DFT results

r2SCAN ΔSCF on HSE06 geometries run on (1-100) GaN capped with SiO2, N atom (bonded to 4 Ga at 1.95 to 1.97 Å; 3.2 Å from the defect's centre; 3.4 Å into the GaN from the interface) at an N vacancy (charge +1; 4.4 Å into the GaN from the interface) in a stack (remark: atoms' shifts narrowly missed their lab check; one small model of the interface) finished: core-level N 1s binding-energy shift (relative to the same atom without the defect) = 0.43 eV
PBEsol ΔSCF on r2SCAN+rVV10 geometries run on pristine (0001) facet of β-phase Si3N4, N atom (in C5H16NSi2; bonded to H and 2 Si, and to Si of the surface; donating an H bond to N) of reacted SiMe3(NHSiMe3) (split into C5H16NSi2 (on N and Si) and CH3 (on Si)), areal coverage of 0.67 per square nanometer (remark: not checked against measurements; the surface is metastable, as it has a lower form; other products may be lower) finished: core-level N 1s binding-energy shift (relative to N bonded to H and 2 Si in gaseous SiMe3(NHSiMe3)) = 1.37 eV
r2SCAN ΔSCF run on monoclinic HfO2(010) between TiN(001) electrodes with 3.7 more O per nm², N atom (bonded to 5 Ti at 2.09 to 2.27 Å and 1 La at 2.87 Å; bonded to the added La; in the electrode's outer plane) at La on Hf's site (2.8 Å into the monoclinic HfO2(010) from the electrode's outer plane) in a stack (remark: atoms' shifts narrowly missed their lab check; one small model of the interface) finished: core-level N 1s binding-energy shift (relative to the same atom without the defect) = 0.12 eV
PBEsol ΔSCF on r2SCAN+rVV10 geometries run on amorphous SiO2 with 4.1 Si-CH3 groups/nm², N atom (in NO; bonded to O, and to C of the surface) of reacted NO (turned into CH3NO (with CH3 from the slab, on Si)), areal coverage of 0.69 per square nanometer (remark: not checked against measurements; one small patch, and a learned potential made the glass; other products may be lower; less sure, as electrons probably drifted into a level that the hole pulls down; about the mean of a spin-split line) finished: core-level N 1s binding-energy shift (relative to N bonded to 3 H in gaseous NH3) = 0.18 eV
PBEsol ΔSCF on r2SCAN+rVV10 geometries run on hydroxylated wurtzite ZnO(10-10) bearing terminal OH, bridging OH and H2O at 3.0, 3.0 and 3.0 per nm² respectively, N atom (in C4H13N2Si; bonded to 2 C and Si) of the adsorbed product of the step O-H* + SiH(NMe2)3 → O-SiH(NMe2)2* + HNMe2, areal coverage of 0.75 per square nanometer (remark: not checked against measurements; the product may have lower forms) finished: core-level N 1s binding-energy shift (relative to N bonded to 2 C and Si in gaseous SiH(NMe2)3) = -0.60 eV
r2SCAN ΔSCF on HSE06 geometries run on Si3N4 capped with SiO2, N atom (bonded to 3 Si at 1.68 to 1.75 Å; 2.7 Å from the defect's centre; 1.4 Å into the amorphous Si3N4 from the interface) at an N dangling bond (backed by two Si) with Se in place of the N (charge -2; 3.7 Å into the amorphous Si3N4 from the interface) in a stack (remark: atoms' shifts narrowly missed their lab check; one small model of the interface; atoms move off their sites) finished: core-level N 1s binding-energy shift (relative to the mean line inside the amorphous Si3N4 without the defect) = -2.63 eV
PBEsol ΔSCF on r2SCAN+rVV10 geometries run on clean rutile TiO2(110) surface, N atom (in C6H18HfN3; bonded to 2 C and Hf) of reacted Hf(NMe2)4 (split into C6H18HfN3 (on O and Ti) and C2H6N (on Ti)), areal coverage of 0.87 per square nanometer (remark: not checked against measurements; other products may be lower) finished: core-level N 1s binding-energy shift (relative to N bonded to 2 C and Hf in gaseous Hf(NMe2)4) = 0.78 eV
HSE06 ΔSCF on r2SCAN+rVV10 geometries run on bare GaN(10-10), N atom (bonded to N and O) of intact adsorbed N2O, coverage 1.01 per nm² (remark: not checked against measurements; less sure, as electrons probably drifted into a level that the hole pulls down) finished: core-level N 1s binding-energy shift (relative to N bonded to N and O in gaseous N2O) = -7.26 eV
r2SCAN ΔSCF on r2SCAN+rVV10 geometries run on hydroxylated monoclinic ZrO2(-111), with 4.5 bridging OH per nm², N atom (in C6H17HfN2O; bonded to 2 C and Hf) of the adsorbed product of the step O-Hf(NEtMe)3* + H2O → O-Hf(NEtMe)2(OH)* + HNEtMe (earlier: Hf(NEtMe)4 binds at O-H and loses NEtMe as HNEtMe), coverage 0.75 per nm² (remark: not checked against measurements; the product may have lower forms) finished: core-level N 1s binding-energy shift (relative to N bonded to 2 C and Hf in gaseous Hf(NEtMe)4) = -0.53 eV, initial-state part of the N 1s shift (relative to N bonded to 2 C and Hf in gaseous Hf(NEtMe)4) = 0.22 eV, final-state (screening) part of the N 1s shift (relative to N bonded to 2 C and Hf in gaseous Hf(NEtMe)4) = -0.75 eV
PBEsol ΔSCF on r2SCAN+rVV10 geometries run on clean m-HfO2(-111), N atom (bonded to 2 C and Ta; one of 3 alike) of intact adsorbed Ta(NMe2)5, areal coverage of 0.76 per square nanometer (remark: not checked against measurements; partly dissociated, with a bond stretched by over 18%) finished: core-level N 1s binding-energy shift (relative to N bonded to 2 C and Ta in gaseous Ta(NMe2)5, a mean over 5 such atoms) = 0.38 eV
HSE06 ΔSCF run on Si3N4-covered Si(001), N atom (bonded to 3 Si at 1.72 to 1.78 Å; 4.2 Å from the defect's centre; 0.3 Å into the amorphous Si3N4 from the interface) at a Si vacancy (charge -1; spin moment 1 μB; 3.8 Å into the Si from the interface) in a stack (remark: atoms' shifts narrowly missed their lab check; one small model of the interface; the mean of any spin-split line; atoms move off their sites) finished: core-level N 1s binding-energy shift (relative to the mean line inside the amorphous Si3N4 without the defect) = -0.85 eV
r2SCAN ΔSCF on HSE06 geometries run on Si2N2O-covered Si(001), N atom (bonded to 4 Si at 1.84 to 1.88 Å; 1.8 Å from the defect's centre; 2.9 Å into the amorphous Si2N2O from the interface) at a Si dangling bond (backed by two N and one O) (charge +1; 3.6 Å into the amorphous Si2N2O from the interface) in a stack (remark: atoms' shifts narrowly missed their lab check; one small model of the interface) finished: core-level N 1s binding-energy shift (relative to the same atom without the defect) = 1.98 eV
PBEsol ΔSCF on r2SCAN+rVV10 geometries run on hydroxylated h-La2O3(0001) with 10.0 OH nm⁻², N atom (in C8H20N2OTa; bonded to 2 C and Ta) of the adsorbed product of the step O-Ta(NtBu)(NEt2)2* + H2O → O-Ta(NtBu)(NEt2)(OH)* + HNEt2 (earlier: Ta(NtBu)(NEt2)3 binds at O-H and loses NEt2 as HNEt2), areal coverage of 0.83 per square nanometer (remark: not checked against measurements; one of several forms of this termination; the surface is metastable, as it has a lower form; the product may have lower forms; a little less sure, as it converged slowly) finished: core-level N 1s binding-energy shift (relative to N bonded to 2 C and Ta in gaseous Ta(NtBu)(NEt2)3) = -1.46 eV
PBEsol ΔSCF on r2SCAN geometries run on 2H-MoS2 (P63/mmc), N on S's site next to W on Mo's site, 2H polytype, at the measured lattice, charge -1, atom: N with 1 W at 2.01 Å and 2 Mo at 2.03 Å, part of the defect (remark: such values missed their lab check) finished: core-level N 1s binding-energy shift (relative to N on S's site at charge -1) = 0.01 eV
r2SCAN ΔSCF on r2SCAN+rVV10 geometries run on clean p(2×2)-reconstructed Si0.5Ge0.5(100) surface with asymmetric dimers, N atom (bonded to 2 C and Hf; one of 2 alike) of intact adsorbed Hf(NMe2)4, areal coverage of 0.82 per square nanometer (remark: not checked against measurements; one random arrangement of the alloy; a bond of the surface opens) finished: core-level N 1s binding-energy shift (relative to N bonded to 2 C and Hf in gaseous Hf(NMe2)4) = 0.02 eV, initial-state part of the N 1s shift (relative to N bonded to 2 C and Hf in gaseous Hf(NMe2)4) = 1.59 eV, final-state (screening) part of the N 1s shift (relative to N bonded to 2 C and Hf in gaseous Hf(NMe2)4) = -1.57 eV
PBEsol ΔSCF on r2SCAN+rVV10 geometries run on W(110) (clean surface), N atom (in C2H6N; bonded to 2 C, and to 2 W of the surface) of the adsorbed product of the step Ta(NMe2)5 → Ta(NMe2)4* + NMe2*, areal coverage of 0.88 per square nanometer (remark: not checked against measurements; the product may have lower forms) finished: core-level N 1s binding-energy shift (relative to N bonded to 2 C and Ta in gaseous Ta(NMe2)5, a mean over 5 such atoms, after adding the adsorbate-free surface's work function) = 0.82 eV
r2SCAN ΔSCF on HSE06 geometries run on nitrided SiO2 film on a 4H-SiC(11-20) substrate, N atom (bonded to 1 H at 1.03 Å and 3 Si at 1.84 to 1.90 Å; bonded to the added H; 0.8 Å into the 4H-SiC from the interface) at interstitial H (charge +1; 0.1 Å into the amorphous SiO2 from the interface) in a stack (remark: atoms' shifts narrowly missed their lab check; one small model of the interface) finished: core-level N 1s binding-energy shift (relative to the same atom without the defect) = 2.83 eV
PBEsol ΔSCF on r2SCAN+rVV10 geometries run on (111) surface of TiN with a full NH overlayer where the next nitrogen layer would lie, N atom (in C6H18N3Ti; bonded to 2 C and Ti; accepting an H bond from N; one of 2 alike) of the adsorbed product of the step N-Ti(NEtMe)3* + NH3 → N-Ti(NH2)(NEtMe)2* + HNEtMe (earlier: Ti(NEtMe)4 binds at N-H and loses NEtMe as HNEtMe), areal coverage of 1.08 per square nanometer (remark: not checked against measurements; an idealized termination; the product may have lower forms; the hole is probably overscreened in this small cell) finished: core-level N 1s binding-energy shift (relative to N bonded to 2 C and Ti in gaseous Ti(NEtMe)4, after adding the adsorbate-free surface's work function) = -2.23 eV
LAK ΔSCF on r2SCAN geometries run on amorphous Al2O3 between TiN(001) electrodes with 5.2 more O per nm², N atom (bonded to 6 Ti at 2.10 to 2.15 Å; 3.0 Å from the defect's centre; 2.2 Å into the electrode from the electrode's other outer plane) at an N vacancy (4.3 Å into the electrode from the electrode's outer plane) in a stack (remark: atoms' shifts narrowly missed their lab check; one small model of the interface; the stack has a lower, rebuilt form) finished: core-level N 1s binding-energy shift (relative to the same atom without the defect) = 0.09 eV
HSE06 ΔSCF run on Si3N4 on polar-face GaN, N atom (bonded to 4 Ga at 1.91 to 2.00 Å; 2.3 Å from the defect's centre; 6.0 Å into the GaN from the interface at the N face (000-1) of GaN) at interstitial H (charge -1; 4.7 Å into the GaN from the interface at the N face (000-1) of GaN) in a stack (remark: atoms' shifts narrowly missed their lab check; one small model of the interface) finished: core-level N 1s binding-energy shift (relative to the mean line inside the GaN without the defect) = -0.60 eV
PBEsol ΔSCF on r2SCAN+rVV10 geometries run on Ir(111) (clean surface), N atom (in NH; bonded to H, and to 3 Ir of the surface) of the adsorbed product of the step NH2* → NH* + H* (earlier: NH2 is adsorbed alone), areal coverage of 0.98 per square nanometer (remark: not checked against measurements; the product may have lower forms) finished: core-level N 1s binding-energy shift (relative to N bonded to 3 H in gaseous NH3, after adding the adsorbate-free surface's work function) = -1.47 eV
PBEsol ΔSCF on r2SCAN+rVV10 geometries run on Ru(0001) slab with H adatoms in threefold fcc sites at full monolayer coverage, N atom (in a molecule with no bond to the surface; bonded to N and C) of intact adsorbed benzotriazole, areal coverage of 0.99 per square nanometer (remark: not checked against measurements; a charge-transfer final state, so the main line may lie higher) finished: core-level N 1s binding-energy shift (relative to N bonded to N and C in gaseous benzotriazole, after adding the adsorbate-free surface's work function) = -1.43 eV
HSE06 ΔSCF on r2SCAN geometries run on wurtzite aluminium nitride (P63mc, no. 186), substitutional Li impurity at the Al site neighboring a substitutional Hf impurity at the Al site (Li_{Al}–Hf_{Al}), charge -1, atom: N with 2 Al at 1.83 Å, 1 Hf at 1.96 Å and 1 Li at 2.08 Å, 2.0 Å from the defect (remark: such values missed their lab check) finished: core-level N 1s binding-energy shift (relative to the perfect crystal) = -1.25 eV